Computed values

ScIn2AlN4 [Amm2] (at 5 GPa) was studied in r²SCANh, where its calculated E_g equals 2.42 eV.

Ag₄YLa₃Te₈ [P1] was studied in HISS, where its calculated E_g equals 1.71 eV.

PbSn₄Si₃ [R3m] was studied in HSE06, where its volume per atom equals 29.7 A^3/atom.

BaS₂O₆ [R3] (constrained to the CaS₂O₆ lattice) was studied in rVV10, where its lowest optical-branch frequency at the BZ center (negative for an imaginary mode) equals 37.70 cm^-1.

Ga4AlAs3N2 [C2] (at 12 GPa) was studied in r2SCAN (remark: without LO-TO splitting), where its highest Γ-point phonon frequency equals 684 cm^-1.

Cu₂AgRh [Pmm2] was studied in PBEsol (remark: without LO-TO splitting), where its highest Γ-point phonon frequency equals 238 cm^-1.

ordered Cs₀.₅K₁.₅Te [P4̄m2] was studied in PET-MAD-S 1.6 (machine-learned potential) (remark: without LO-TO splitting), where its highest Γ-point phonon frequency equals 132 cm^-1.

AlIn₂P₂As [P3̄m1] was studied in optB86b-vdW, where its E_f equals -0.13 eV atom⁻¹.